Crystal & Symmetry & Case & Method & Remark & Defect formation energy [eV] \\
\hline
trigonal magnesium cadmium zinc oxide MgCdZn$_{4}$O$_{6}$ & P3, no. 143 & neutral vacancy on the Zn sublattice (site 2 of 2), 36-atom cell, from the pure elements & DFT (r2SCAN) & - & 6.66 \\
monoclinic RbAg$_{2}$PS$_{2}$Se$_{2}$ & C2, no. 5 & neutral vacancy on the S sublattice, 32-atom cell, from the pure elements & hybrid DFT (HSE06) & doubtful: it includes the strain energy of another functional's geometry & 1.13 \\
monoclinic Ti$_{3}$Ni$_{4}$Ge$_{2}$Si$_{2}$ & C2/m, no. 12 & neutral vacancy on the Si sublattice, 33-atom cell, from the pure elements & r2SCAN+rVV10 & - & 3.30 \\
monoclinic Ag$_{4}$CuAl$_{3}$ intermetallic & P2/m, no. 10 & neutral vacancy on the Ag sublattice (next to 4 Ag, 4 Al and 4 Cu), 32-atom cell, from the pure elements & DFT (LDA) & doubtful: it includes the strain energy of another functional's geometry & 1.07 \\
HfTi4S10 & P-3m1 & neutral S vacancy (site 5 of 5), 45-atom cell, from the pure elements & r2SCAN+D3(BJ) & - & 4.07 \\
monoclinic magnesium lanthanum copper silicide MgLaCu$_{2}$Si$_{2}$ & C2/m, no. 12 & neutral Mg-on-Si antisite, 24-atom cell, from the pure elements & DFT (LDA) & doubtful: it includes the strain energy of another functional's geometry & 1.12 \\
Ta5WAl2C4 & P-3m1 & neutral B interstitial, 48-atom cell, from the pure elements & DFT (PBEsol) & - & 2.01 \\
TiHg2Cd & P4/mmm & neutral Cd vacancy, 32-atom cell, from the pure elements & DFT (r2SCAN) & - & 0.75 \\
K2SiH6 & Fm-3m & neutral F interstitial, 36-atom cell, from the pure elements & DFT (r2SCAN) & - & -3.36 \\
trigonal Ti$_{5}$NbC$_{2}$N$_{4}$ & P3m1, no. 156 & neutral vacancy on the Ti sublattice (site 4 of 5), 48-atom cell, from the pure elements & DFT (PBEsol) & - & 4.18 \\
tetragonal magnesium telluride MgTe & P4$_{2}$/mnm, no. 136 & neutral Cu interstitial defect, 32-atom cell, Mg-rich & hybrid DFT (HSE06) & doubtful: it includes the strain energy of another functional's geometry & 2.25 \\
trigonal ordered HfSe$_{0.5}$Te$_{1.5}$ & P$\bar{3}$m1, no. 164 & neutral Hf self-interstitial, 36-atom cell, from the pure elements & SCAN+rVV10 & - & -0.13 \\
tetragonal La$_{5}$Ga$_{2}$Sn intermetallic & I4/mcm, no. 140 & neutral La-on-Ga antisite, 32-atom cell, from the pure elements & WC & doubtful: it includes the strain energy of another functional's geometry & 1.37 \\
orthorhombic ordered In$_{0.6}$Al$_{0.4}$P$_{0.4}$As$_{0.6}$ & Imm2, no. 44 & neutral As self-interstitial, 30-atom cell, from the pure elements & hybrid DFT (HSE06) & doubtful: it includes the strain energy of another functional's geometry & 3.02 \\
monoclinic ordered YSc$_{0.5}$In$_{0.5}$N$_{2}$ & C2/m, no. 12 & neutral vacancy on the Y sublattice (site 2 of 2), 32-atom cell, from the pure elements & r2SCAN+D3(BJ) & - & 9.37 \\
La2Co2Si & R-3m & neutral La vacancy, 35-atom cell, from the pure elements & DFT (PBEsol) & - & 2.40 \\
cubic barium osmium indium oxide Ba$_{2}$OsInO$_{6}$ & Fm$\bar{3}$m, no. 225 & neutral vacancy on the O sublattice, 40-atom cell, from the pure elements & DFT (PBEsol) & not the ground state & 4.15 \\
rhombohedral Mn$_{2}$Pd$_{4}$InSn intermetallic & R$\bar{3}$m, no. 166 & neutral Sn-on-Mn antisite, 32-atom cell, from the pure elements & SCAN+rVV10 & doubtful: it includes the strain energy of another functional's geometry & 0.95 \\
triclinic sodium titanium oxide Na$_{4}$TiO$_{4}$ & P$\bar{1}$, no. 2 & neutral vacancy on the O sublattice (site 3 of 4), 36-atom cell, from the pure elements & r2SCAN+rVV10 & - & 6.13 \\
orthorhombic MoReS$_{2}$Te$_{2}$ & Imm2, no. 44 & neutral vacancy on the Mo sublattice, 24-atom cell, from the pure elements & MACE-MPA-0 (machine-learned potential) & - & 2.82 \\
Cu3Ga3Se2Te4 & Cc & neutral Ga vacancy (next to 3 Se and 1 Te), 24-atom cell, from the pure elements & hybrid DFT (HSE06) & doubtful: it includes the strain energy of another functional's geometry & 3.40 \\
orthorhombic ordered Ga$_{0.5}$Al$_{0.5}$P & Pmm2, no. 25 & neutral vacancy on the Ga sublattice (site 2 of 2), 48-atom cell, from the pure elements & DFT (r2SCAN) & - & 4.91 \\
InAlAsSb & Cm & neutral In vacancy (next to 3 As and 1 Sb), 32-atom cell, from the pure elements & r2SCAN+SOC & doubtful: it includes the strain energy of another functional's geometry & 3.32 \\
tetragonal strontium magnesium rhodium oxide Sr$_{2}$MgRhO$_{6}$ & I4/m, no. 87 & neutral vacancy on the O sublattice (6-fold site), 30-atom cell, from the pure elements & DFT (r2SCAN) & not the ground state; doubtful & 1.76 \\